Calculations on SiCl₄ adsorbed on Ni/Si-terminated NiSi(111) precovered with 1.9 Me-amd per nm² (1.54 nm² cell, Me-amd: N,N'-dimethylacetamidinate) with rev-vdW-DF2 (remark: the search may have missed a lower arrangement of the layer) yield a net Bader charge of the adsorbate of -0.05 e, a work function change upon adsorption, ΔΦ of 0.16 eV and a highest unscaled harmonic adsorbate frequency ω_max of 590 cm⁻¹.
With r2SCAN+rVV10, we obtain for Cl₂ on anatase TiO₂(101) after fluorination to 5.2 terminal and 5.2 bridging F per nm² (molecular adsorption, coverage 0.86 nm⁻²) a net Bader charge of the adsorbate of 0.02 e and a vacuum-level change caused by the adsorbate of -0.03 eV.
With r2SCAN+rVV10, we obtain for PH₃ on hydroxylated α-Al₂O₃ (11̄02) with 4.1 on-top OH and 4.1 bridging OH groups per nm² (molecular adsorption, coverage 0.82 nm⁻²) a net Bader charge of the adsorbate of 0.02 e and a vacuum-level change caused by the adsorbate of -0.35 eV.
With rev-vdW-DF2, we obtain for adsorbed CH₃CO on Al/Ru-terminated RuAl(110) a net Bader charge of the adsorbate of -0.91 e, a ΔΦ upon adsorption (1 adsorbate per 1.01 nm²) of -0.22 eV and a highest unscaled harmonic adsorbate frequency ω_max of 3035 cm⁻¹.
Calculations on Cu(dmap)2 adsorbed on Al-terminated θ-CuAl2(001) precovered with 10.9 O per nm² (1.83 nm² cell, dmap: 1-dimethylamino-2-propoxide) with rev-vdW-DF2 (remark: the surface itself rearranges; the layer rearranges into a higher form than its reference, and a lower one may exist; an adsorbed state may be short-lived; it may split as it lands; the layer has a lower arrangement that the search missed) yield a net Bader charge of the adsorbate of -0.84 e, a work function change upon adsorption, ΔΦ of -0.91 eV and a highest unscaled harmonic adsorbate frequency ω_max of 3068 cm⁻¹.
Calculations on CF₂/GaAs(110)-(OH,H) with one OH on every top Ga and one H on every top As (molecular adsorption, coverage 0.74 nm⁻²) with r2SCAN+rVV10 (remark: the surface is metastable, as it has a lower form; at best metastable, as a reacted form is lower in r2SCAN+rVV10; a bond of the surface opens) yield a net Bader charge of the adsorbate of -0.71 e and a vacuum-level change caused by the adsorbate of 0.26 eV.
Calculations on SiH₃SiH₂SiH₂ adsorbed on the Si-terminated HfSi(210) surface (b < c < a) with rev-vdW-DF2 (remark: an adsorbate has partly split) yield a net Bader charge of the adsorbate of -1.01 e, a ΔΦ upon adsorption (1 adsorbate per 1.07 nm²) of 0.24 eV and a highest unscaled harmonic adsorbate frequency ω_max of 2086 cm⁻¹.
Calculations on hexafluorobutadiene adsorbed on hydroxylated bixbyite In2O3(111), with 3.4 bridging OH per nm² (molecular adsorption, coverage 0.56 nm⁻²) with r2SCAN+rVV10 (remark: electrons probably enter the slab's conduction band, so it's sensitive to the cell and method; a lower structure may have been missed; a bond of the surface opens) yield a net Bader charge of the adsorbate of 1.05 e and a vacuum-level change caused by the adsorbate of 0.17 eV.
Calculations on CHC(O)CHC(O)O adsorbed on Rh(100) with rev-vdW-DF2 yield a net Bader charge of the adsorbate of -1.20 e, a ΔΦ upon adsorption (1 adsorbate per 1.16 nm²) of -0.03 eV and a highest unscaled harmonic adsorbate frequency ω_max of 3072 cm⁻¹.
Calculations on the adsorbate cyclo[C(CH₂CH₃)(SiCl₂)CHCHCHCH] on a CoSi₂(110) slab with Co and Si both in the terminating layer with rev-vdW-DF2 yield a net Bader charge of the adsorbate of -0.72 e, a ΔΦ upon adsorption (1 adsorbate per 1.62 nm²) of -0.28 eV and a highest unscaled harmonic adsorbate frequency ω_max of 3100 cm⁻¹.
With rev-vdW-DF2, we obtain for CH3 adsorbed on Si-terminated MnP-type RhSi(011) (axes b < a < c) precovered with 4.4 CH2CHCH2 per nm² (periodic surface cell of 1.58 square nanometres) (remark: the layer rearranges into a higher form than its reference, and a lower one may exist) a net Bader charge of the adsorbate of -0.65 e, a work function change upon adsorption, ΔΦ of 0.04 eV and a highest unscaled harmonic adsorbate frequency ω_max of 3022 cm⁻¹.
With rev-vdW-DF2, we obtain for CH3CHCH3 adsorbed on Al-terminated NiAl(100) a net Bader charge of the adsorbate of -0.76 e, a ΔΦ upon adsorption (1 adsorbate per 1.0 nm²) of -0.12 eV and a highest unscaled harmonic adsorbate frequency ω_max of 2948 cm⁻¹.